{"formula": "Nb1 S5 V1", "sg": "P2₁/m, No. 11", "case": "freestanding sheet, 1 monolayer", "xc": "DFT-LDA", "density of electronic states g(E) within roughly 0.2 eV on either side of the Fermi level [states/eV per atom]": 0.386}
{"formula": "Al1 Ga2 Ni4 Y1(112̄0) surface", "sg": "R3̄m, No. 166", "case": "8.0 Å thick film", "xc": "GGA-PBEsol", "density of electronic states g(E) within roughly 0.2 eV on either side of the Fermi level [states/eV per atom]": 0.633}
{"formula": "B2 LiTl", "xc": "HISS", "density of electronic states g(E) within roughly 0.2 eV on either side of the Fermi level [states/eV per atom]": 0.292, "average v_F [10⁵ m/s]": 15.03}
{"formula": "NbW2Mo", "sg": "Immm", "case": "(010) surface, 4.5 Å film", "xc": "r2SCAN+SOC", "density of electronic states g(E) within roughly 0.2 eV on either side of the Fermi level [states/eV per atom]": 1.103}